Calculated properties

crystal, space group, system, functional, result
HfZr2MoB8, Pmmm, "Ta incorporated on the Zr sublattice (site 2 of 2), doped with 12.5% tantalum", PBEsol, density of states within about 0.4 eV of the Fermi level 0.249 states/eV per atom
Cu2InAlO4, P-3m1, "(11-20) facet, thickness t = 7.7 Å", PBEsol, electron affinity 4.16 eV
FePtNi, P3m1, -, PET-OMat-S (machine-learned potential), elastic constant C44 68.51 GPa; Poisson's ratio (Hill average) 0.311; longitudinal speed of sound in a polycrystal 4.829 km/s; transverse speed of sound in a polycrystal 2.530 km/s; elastic Debye temperature 357.9 K
Zn5S4Te, I-4m2, -, Stillinger-Weber (force field), lowest optical phonon at the zone centre (negative if imaginary) 52.01 cm⁻¹
WC-type NbN, P-6m2, "Bi incorporated on the Nb sublattice, doped with 25% bismuth", PBEsol, density of states within about 0.4 eV of the Fermi level 0.377 states/eV per atom
TlInS2-III, -, "(11-20) facet, thickness t = 9.6 Å", PBEsol, surface energy 0.45 J/m2
t-ZrO2, -, "(100) facet, thickness t = 5.4 Å", HSE06, ionization energy 5.92 eV
Cd3ZnS2Se2, R3m, "neutral Zn-on-Cd antisite (site 1 of 3), 32-atom cell, from the pure elements", PBEsol, defect formation energy -0.17 eV